Simulation summary

the gas-phase dissociative ionization e⁻ + PCl2(NEtMe) → PCl2⁺ + NEtMe + 2 e⁻ was studied in r2SCAN-D4//ωB97X-D3(BJ) (remark: not checked against measurements), where its thermochemical threshold energy at 0 K equals 11.46 eV.
Within B2GP-PLYP-D3(BJ)//ωB97X-D3(BJ), the gas-phase dissociative ionization e⁻ + TiF3(NMe2) → TiF2(NMe2) + F⁺ + 2 e⁻ (remark: not checked against measurements) is found to have a thermochemical threshold energy at 0 K of 23.27 eV.
the gas-phase DEA reaction CH₃F + e⁻ → CH₂F⁻ + H was studied in PBE0-D3(BJ)//ωB97X-D3(BJ) (remark: not checked against measurements), where its thermochemical threshold energy at 0 K equals 4.11 eV.
Within r2SCAN-D4//ωB97X-D3(BJ), the gas-phase dissociative electron attachment e⁻ + PMe2(iPr) → PMe(iPr) + CH3⁻ (remark: not checked against measurements) is found to have a thermochemical threshold energy at 0 K of 2.98 eV.
Within ωB97M-V//ωB97X-D3(BJ), the gas-phase ion-pair formation e⁻ + Mo(NtBu)2Me → Mo(NtBu)Me⁻ + NtBu⁺ (rearranged) + e⁻ (remark: not checked against measurements) is found to have a thermochemical threshold energy at 0 K of 9.71 eV.
the gas-phase dissociative electron attachment e⁻ + HfCl(OMe) → Hf(OMe) + Cl⁻ was studied in r2SCAN-D4//ωB97X-D3(BJ) (remark: not checked against measurements; the spin-orbit correction may lower a closed shell slightly too much), where its thermochemical threshold energy at 0 K equals 1.70 eV.
Within ωB97M-V//ωB97X-D3(BJ), the gas-phase electron-impact dissociative ionization Ir(CO)₂ + e⁻ → CO⁺ + Ir(CO) + 2e⁻ (remark: not checked against measurements) is found to have a thermochemical threshold energy at 0 K of 16.18 eV.
Within CCSD(T)//ωB97X-D3(BJ), the gas-phase ion-pair dissociation e⁻ + LaOCl → LaO⁺ + Cl⁻ + e⁻ (remark: not checked against measurements) is found to have a thermochemical threshold energy at 0 K of 6.51 eV.
the gas-phase dissociative ionization e⁻ + EtNH2 → CH3CHNH2⁺ + H + 2 e⁻ (parent molecule: ethylamine) was studied in r2SCAN-D4//ωB97X-D3(BJ), where its thermochemical threshold energy at 0 K equals 9.43 eV.
Within CCSD(T)//ωB97X-D3(BJ), the gas-phase dissociative electron attachment e⁻ + WI → W + I⁻ (remark: not checked against measurements; a ground state's spin is unsure) is found to have a thermochemical threshold energy at 0 K of -0.12 eV.
Within r2SCAN-D4//ωB97X-D3(BJ), the gas-phase dissociative electron attachment e⁻ + Se(SiH3)2 → Se(SiH3) + SiH3⁻ (remark: not checked against measurements) is found to have a thermochemical threshold energy at 0 K of 1.85 eV.
the gas-phase dissociative ionization e⁻ + SiMeI2 → SiI2 + CH3⁺ + 2 e⁻ was studied in B2GP-PLYP-D3(BJ)//ωB97X-D3(BJ) (remark: not checked against measurements), where its thermochemical threshold energy at 0 K equals 11.89 eV.